DFT results

With harmonic transition-state theory on RPBE//rev-vdW-DF2, we obtain for the reaction CH3C(O)2CHC(CH2)O* + O* → CH3C(O)2CHC(CH)O* + OH* on Ru(10-11) (remark: close to its periodic image, so may depend on the cell's size) a log10 of the forward rate constant in s⁻¹ (200 °C, per site at unit coverages) of -5.0, a log10 of the forward rate constant in s⁻¹ (300 °C, per site at unit coverages) of -1.9, a log10 of the forward rate constant in s⁻¹ (400 °C, per site at unit coverages) of 0.3 and a log10 of the backward rate constant in s⁻¹ (300 °C, per site at unit coverages) of 5.5.
With harmonic transition-state theory on r²SCAN+rVV10//rev-vdW-DF2, we obtain for H2O(ad) + O(ad) → 2 OH(ad) on (111)-oriented Cu (remark: the same calculation in rev-vdW-DF2 missed its lab check on barriers; a lower minimum lies just before the saddle) a log10 of the forward rate constant in s⁻¹ (200 °C, per site at unit coverages) of 13.0, a log10 of the forward rate constant in s⁻¹ (300 °C, per site at unit coverages) of 13.1 and a log10 of the forward rate constant in s⁻¹ (400 °C, per site at unit coverages) of 13.0.
With harmonic transition-state theory on r²SCAN+rVV10//rev-vdW-DF2, we obtain for the reaction AlH(Cp)* → AlH* + (Cp)* on Al/Ir-terminated IrAl(110) (remark: the same calculation in rev-vdW-DF2 missed its lab check on barriers; only an estimate, as no saddle converged) a log10 of the forward rate constant in s⁻¹ (200 °C) of 4.3, a log10 of the forward rate constant in s⁻¹ (300 °C) of 5.9, a log10 of the forward rate constant in s⁻¹ (400 °C) of 7.1 and a log10 of the backward rate constant in s⁻¹ (300 °C, per site at unit coverages) of 7.7.
With harmonic transition-state theory on r²SCAN+rVV10//rev-vdW-DF2, we obtain for the reaction Rh(MeCp)* → Rh* + (MeCp)* on Rh(211) (remark: the same calculation in rev-vdW-DF2 missed its lab check on barriers; the slab's lower magnetic state isn't used) a log10 of the forward rate constant in s⁻¹ (200 °C) of 7.2, a log10 of the forward rate constant in s⁻¹ (300 °C) of 8.1, a log10 of the forward rate constant in s⁻¹ (400 °C) of 8.8 and a log10 of the backward rate constant in s⁻¹ (300 °C, per site at unit coverages) of 9.3.
Calculations on *SiHF2 → *SiHF + *F on NiSi2(111) (Si-terminated) with harmonic transition-state theory on r²SCAN+rVV10//rev-vdW-DF2 (remark: the same calculation in rev-vdW-DF2 missed its lab check on barriers) yield a log10 of the forward rate constant in s⁻¹ (200 °C) of 1.7, a log10 of the forward rate constant in s⁻¹ (300 °C) of 3.5, a log10 of the forward rate constant in s⁻¹ (400 °C) of 4.8 and a log10 of the backward rate constant in s⁻¹ (300 °C, per site at unit coverages) of 5.1.
Calculations on the reaction cyclo[CH(SiCl)CHCHCHCH]* → (Cp)* + SiCl* on Si/Ti-terminated C54-TiSi2(131) (axes a < b < c) with harmonic transition-state theory on RPBE//rev-vdW-DF2 (remark: an earlier saddle may be higher) yield a log10 of the forward rate constant in s⁻¹ (200 °C) of 13.0, a log10 of the forward rate constant in s⁻¹ (300 °C) of 13.1, a log10 of the forward rate constant in s⁻¹ (400 °C) of 13.1 and a log10 of the backward rate constant in s⁻¹ (300 °C, per site at unit coverages) of 0.6.
Calculations on the elementary step Ta(CH3O)4* + * → Ta(CH3O)3* + CH3O* on Si-terminated TaSi2(10-12) with harmonic transition-state theory on r²SCAN+rVV10//rev-vdW-DF2 (remark: the same calculation in rev-vdW-DF2 missed its lab check on barriers) yield a log10 of the forward rate constant in s⁻¹ (200 °C) of 3.7, a log10 of the forward rate constant in s⁻¹ (300 °C) of 5.0 and a log10 of the forward rate constant in s⁻¹ (400 °C) of 5.9.
With harmonic transition-state theory on r²SCAN+rVV10//rev-vdW-DF2, we obtain for SiCl3N(CH3)2* dissociation to SiCl2N(CH3)2* + Cl* on the NiSi(111) surface exposing both Ni and Si (remark: the same calculation in rev-vdW-DF2 missed its lab check on barriers; the saddle is mainly another motion than the bond's breaking) a log10 of the forward rate constant in s⁻¹ (200 °C) of 8.3, a log10 of the forward rate constant in s⁻¹ (300 °C) of 9.0, a log10 of the forward rate constant in s⁻¹ (400 °C) of 9.5, a log10 of the backward rate constant in s⁻¹ (300 °C, per site at unit coverages) of -7.4 and a log10 of the reaction probability per collision from the gas (300 °C) of -2.5.
Calculations on the reaction SiI2OH* → SiI2* + OH* on Si-terminated Mo3Si(110) with harmonic transition-state theory on optB88-vdW//rev-vdW-DF2 (remark: the same calculation in rev-vdW-DF2 missed its lab check on barriers) yield a log10 of the forward rate constant in s⁻¹ (200 °C) of 1.5, a log10 of the forward rate constant in s⁻¹ (300 °C) of 3.4, a log10 of the forward rate constant in s⁻¹ (400 °C) of 4.8 and a log10 of the backward rate constant in s⁻¹ (300 °C, per site at unit coverages) of 6.5.
With harmonic transition-state theory on RPBE//rev-vdW-DF2, we obtain for the reaction Rh(CO)* → Rh* + CO* on Si-terminated MnP-type RhSi(011) (axes b < a < c) a log10 of the forward rate constant in s⁻¹ (200 °C) of 1.3, a log10 of the forward rate constant in s⁻¹ (300 °C) of 3.3, a log10 of the forward rate constant in s⁻¹ (400 °C) of 4.7 and a log10 of the backward rate constant in s⁻¹ (300 °C, per site at unit coverages) of 11.8.
With harmonic transition-state theory on r²SCAN+rVV10//rev-vdW-DF2, we obtain for the reaction SiCH3* + H* → CH4* + Si* on Ru/Si-terminated CsCl-type RuSi(110) (remark: the same calculation in rev-vdW-DF2 missed its lab check on barriers) a log10 of the forward rate constant in s⁻¹ (200 °C, per site at unit coverages) of -15.0, a log10 of the forward rate constant in s⁻¹ (300 °C, per site at unit coverages) of -10.2, a log10 of the forward rate constant in s⁻¹ (400 °C, per site at unit coverages) of -6.7 and a log10 of the backward rate constant in s⁻¹ (300 °C, per site at unit coverages) of -5.7.
Calculations on the reaction Al(CH3)2* + TiBr4* → Al(CH3)2Br* + TiBr3* on Al-terminated γ-TiAl(110) with harmonic transition-state theory on rev-vdW-DF2 (remark: this method missed its lab check on barriers; a lower minimum lies just before the saddle) yield a log10 of the forward rate constant in s⁻¹ (200 °C, per site at unit coverages) of 11.5, a log10 of the forward rate constant in s⁻¹ (300 °C, per site at unit coverages) of 11.6 and a log10 of the forward rate constant in s⁻¹ (400 °C, per site at unit coverages) of 11.7.
Calculations on decomposition of adsorbed CHCN to adsorbed CH and adsorbed CN on the Mo(110) surface with harmonic transition-state theory on r²SCAN+rVV10//rev-vdW-DF2 (remark: the same calculation in rev-vdW-DF2 missed its lab check on barriers) yield a log10 of the forward rate constant in s⁻¹ (200 °C) of 8.8, a log10 of the forward rate constant in s⁻¹ (300 °C) of 9.6, a log10 of the forward rate constant in s⁻¹ (400 °C) of 10.2 and a log10 of the backward rate constant in s⁻¹ (300 °C, per site at unit coverages) of -0.2.
Calculations on the O-transfer step from adsorbed CCHCHCHCO to the Ni(111) surface, CCHCHCHCO* → CCHCHCHC* + O* with harmonic transition-state theory on optB88-vdW//rev-vdW-DF2 (remark: the same calculation in rev-vdW-DF2 missed its lab check on barriers) yield a log10 of the forward rate constant in s⁻¹ (200 °C) of 5.5, a log10 of the forward rate constant in s⁻¹ (300 °C) of 6.9, a log10 of the forward rate constant in s⁻¹ (400 °C) of 7.9 and a log10 of the backward rate constant in s⁻¹ (300 °C, per site at unit coverages) of 0.3.
With harmonic transition-state theory on RPBE//rev-vdW-DF2, we obtain for the reaction Ti(CH3CH(CH3)O)2* → Ti(CH3CH(CH3)O)* + CH3CH(CH3)O* on Al-terminated Al3Ti(110) (remark: the program warned about an electronic state) a log10 of the forward rate constant in s⁻¹ (200 °C) of 2.2, a log10 of the forward rate constant in s⁻¹ (300 °C) of 4.0, a log10 of the forward rate constant in s⁻¹ (400 °C) of 5.4 and a log10 of the backward rate constant in s⁻¹ (300 °C, per site at unit coverages) of 7.2.
Calculations on H loss from adsorbed MoO(OH)Cl2 to give MoO2Cl2* and H* on β-Mo2N(001) with Mo/N termination with harmonic transition-state theory on RPBE//rev-vdW-DF2 yield a log10 of the forward rate constant in s⁻¹ (200 °C) of 2.8, a log10 of the forward rate constant in s⁻¹ (300 °C) of 4.5, a log10 of the forward rate constant in s⁻¹ (400 °C) of 5.7 and a log10 of the backward rate constant in s⁻¹ (300 °C, per site at unit coverages) of -1.8.
Calculations on the reaction NH3* + I* → NH2* + HI* on Al/Sc-terminated Al3Sc(111) with harmonic transition-state theory on r²SCAN+rVV10//rev-vdW-DF2 (remark: the same calculation in rev-vdW-DF2 missed its lab check on barriers) yield a log10 of the forward rate constant in s⁻¹ (200 °C, per site at unit coverages) of -4.7, a log10 of the forward rate constant in s⁻¹ (300 °C, per site at unit coverages) of -1.8, a log10 of the forward rate constant in s⁻¹ (400 °C, per site at unit coverages) of 0.2 and a log10 of the backward rate constant in s⁻¹ (300 °C, per site at unit coverages) of 10.4.
Calculations on decomposition of adsorbed Ir(CO)3 to adsorbed Ir(CO)2 and adsorbed CO on the Ir(211) surface with harmonic transition-state theory on rev-vdW-DF2 (remark: this method missed its lab check on barriers) yield a log10 of the forward rate constant in s⁻¹ (200 °C) of 12.1, a log10 of the forward rate constant in s⁻¹ (300 °C) of 12.3, a log10 of the forward rate constant in s⁻¹ (400 °C) of 12.4 and a log10 of the backward rate constant in s⁻¹ (300 °C, per site at unit coverages) of 5.9.
Calculations on cleavage of chlorine from surface-bound Al(CH3)Cl, with Al(CH3) and Cl both staying adsorbed, on θ-CuAl2(001) terminated by aluminum with harmonic transition-state theory on rev-vdW-DF2 (remark: this method missed its lab check on barriers) yield a log10 of the forward rate constant in s⁻¹ (200 °C) of 8.7, a log10 of the forward rate constant in s⁻¹ (300 °C) of 9.4, a log10 of the forward rate constant in s⁻¹ (400 °C) of 10.0 and a log10 of the backward rate constant in s⁻¹ (300 °C, per site at unit coverages) of 10.6.
Calculations on the surface reaction Ta(NH2)F3(ads) → Ta(HF)(NH)F2(ads) on N-terminated ε-TaN(10-11) with harmonic transition-state theory on RPBE//rev-vdW-DF2 yield a log10 of the forward rate constant in s⁻¹ (200 °C) of -3.9, a log10 of the forward rate constant in s⁻¹ (300 °C) of -0.7, a log10 of the forward rate constant in s⁻¹ (400 °C) of 1.6 and a log10 of the backward rate constant in s⁻¹ (300 °C) of 9.1.
With harmonic transition-state theory on r²SCAN+rVV10//rev-vdW-DF2, we obtain for the reaction C2H6* → 2 CH3* on Si-terminated hexagonal MoSi2(10-11) (remark: the same calculation in rev-vdW-DF2 missed its lab check on barriers; only an estimate, as no saddle converged) a log10 of the forward rate constant in s⁻¹ (200 °C) of -12.0, a log10 of the forward rate constant in s⁻¹ (300 °C) of -7.7, a log10 of the forward rate constant in s⁻¹ (400 °C) of -4.7, a log10 of the backward rate constant in s⁻¹ (300 °C, per site at unit coverages) of -13.7 and a log10 of the reaction probability per collision from the gas (300 °C) of -19.6.
With harmonic transition-state theory on r²SCAN+rVV10//rev-vdW-DF2, we obtain for *CH2 → *CH + *H on CoSi2(111) (Si-terminated) (remark: the same calculation in rev-vdW-DF2 missed its lab check on barriers) a log10 of the forward rate constant in s⁻¹ (200 °C) of -5.0, a log10 of the forward rate constant in s⁻¹ (300 °C) of -1.8, a log10 of the forward rate constant in s⁻¹ (400 °C) of 0.4 and a log10 of the backward rate constant in s⁻¹ (300 °C, per site at unit coverages) of 3.3.
Calculations on the reaction Co(CH2CHCH2)* + H* → Co* + CH3CHCH2* on Co(0001) with harmonic transition-state theory on rev-vdW-DF2 (remark: this method missed its lab check on barriers) yield a log10 of the forward rate constant in s⁻¹ (200 °C, per site at unit coverages) of 1.9, a log10 of the forward rate constant in s⁻¹ (300 °C, per site at unit coverages) of 3.9, a log10 of the forward rate constant in s⁻¹ (400 °C, per site at unit coverages) of 5.3 and a log10 of the backward rate constant in s⁻¹ (300 °C, per site at unit coverages) of 5.9.
With harmonic transition-state theory on r²SCAN+rVV10//rev-vdW-DF2, we obtain for the surface reaction IrCl(ads) + H(ads) → Ir(ads) + HCl(ads) on Si-terminated IrSi(011) (b < a < c setting) (remark: the same calculation in rev-vdW-DF2 missed its lab check on barriers; only an estimate, as no saddle converged) a log10 of the forward rate constant in s⁻¹ (200 °C, per site at unit coverages) of -6.9, a log10 of the forward rate constant in s⁻¹ (300 °C, per site at unit coverages) of -3.4, a log10 of the forward rate constant in s⁻¹ (400 °C, per site at unit coverages) of -1.0 and a log10 of the backward rate constant in s⁻¹ (300 °C, per site at unit coverages) of 10.8.
With harmonic transition-state theory on optB88-vdW//rev-vdW-DF2, we obtain for the elementary step RhI* → Rh* + I* on the (110) surface of RhAl with mixed Al/Rh termination (remark: the same calculation in rev-vdW-DF2 missed its lab check on barriers) a log10 of the forward rate constant in s⁻¹ (200 °C) of 8.9, a log10 of the forward rate constant in s⁻¹ (300 °C) of 9.5, a log10 of the forward rate constant in s⁻¹ (400 °C) of 10.0 and a log10 of the backward rate constant in s⁻¹ (300 °C, per site at unit coverages) of 10.3.
Calculations on the reaction Al(acac)(CH3)* → Al(acac)* + CH3* on Al-terminated RuAl(100) (acac: acetylacetonate) with harmonic transition-state theory on optB88-vdW//rev-vdW-DF2 (remark: the same calculation in rev-vdW-DF2 missed its lab check on barriers) yield a log10 of the forward rate constant in s⁻¹ (200 °C) of -4.5, a log10 of the forward rate constant in s⁻¹ (300 °C) of -1.5, a log10 of the forward rate constant in s⁻¹ (400 °C) of 0.6 and a log10 of the backward rate constant in s⁻¹ (300 °C, per site at unit coverages) of 3.8.
Calculations on the reaction Ta(Cp)* + H* → Ta* + CpH* on Al-terminated Al3Ta(110) with harmonic transition-state theory on RPBE//rev-vdW-DF2 (remark: only an estimate, as no saddle converged) yield a log10 of the forward rate constant in s⁻¹ (200 °C, per site at unit coverages) of -12.9, a log10 of the forward rate constant in s⁻¹ (300 °C, per site at unit coverages) of -8.3, a log10 of the forward rate constant in s⁻¹ (400 °C, per site at unit coverages) of -5.1 and a log10 of the backward rate constant in s⁻¹ (300 °C, per site at unit coverages) of 13.1.
Calculations on the reaction Pt(CH3)3(Cp)* → Pt(cyclo[CCHCHCHCH])(CH3)3* + H* on Si-terminated PtSi(011) (axes b < a < c) with harmonic transition-state theory on RPBE//rev-vdW-DF2 (remark: the reactant is unbound in this method, so this means little) yield a log10 of the forward rate constant in s⁻¹ (200 °C) of 3.5, a log10 of the forward rate constant in s⁻¹ (300 °C) of 5.1 and a log10 of the forward rate constant in s⁻¹ (400 °C) of 6.1.
With harmonic transition-state theory on optB88-vdW//rev-vdW-DF2, we obtain for the reaction CHC* → C2* + H* on Pt(111) (remark: the same calculation in rev-vdW-DF2 missed its lab check on barriers) a log10 of the forward rate constant in s⁻¹ (200 °C) of -2.5, a log10 of the forward rate constant in s⁻¹ (300 °C) of 0.3, a log10 of the forward rate constant in s⁻¹ (400 °C) of 2.2 and a log10 of the backward rate constant in s⁻¹ (300 °C, per site at unit coverages) of 7.1.
With harmonic transition-state theory on r²SCAN+rVV10//rev-vdW-DF2, we obtain for C2H5* dissociation to CH3CH* + H* on the CoAl(110) surface exposing both Al and Co (remark: the same calculation in rev-vdW-DF2 missed its lab check on barriers; the slab's lower magnetic state isn't used) a log10 of the forward rate constant in s⁻¹ (200 °C) of 10.5, a log10 of the forward rate constant in s⁻¹ (300 °C) of 11.0, a log10 of the forward rate constant in s⁻¹ (400 °C) of 11.3 and a log10 of the backward rate constant in s⁻¹ (300 °C, per site at unit coverages) of 4.3.
Calculations on the reaction CH3C* → CH3* + C* on Sc/Si-terminated ScSi(010) (axes c < a < b) with harmonic transition-state theory on rev-vdW-DF2 (remark: this method missed its lab check on barriers) yield a log10 of the forward rate constant in s⁻¹ (200 °C) of -1.6, a log10 of the forward rate constant in s⁻¹ (300 °C) of 1.0 and a log10 of the forward rate constant in s⁻¹ (400 °C) of 2.9.
With harmonic transition-state theory on r²SCAN+rVV10//rev-vdW-DF2, we obtain for *CHNH → *CNH + *H on Mo5Si3(110) (Si-terminated) (remark: the same calculation in rev-vdW-DF2 missed its lab check on barriers; the barrier may be too low, as DFT didn't follow the whole path; a much lower path may exist) a log10 of the forward rate constant in s⁻¹ (200 °C) of 1.3, a log10 of the forward rate constant in s⁻¹ (300 °C) of 3.7, a log10 of the forward rate constant in s⁻¹ (400 °C) of 5.4 and a log10 of the backward rate constant in s⁻¹ (300 °C, per site at unit coverages) of 4.9.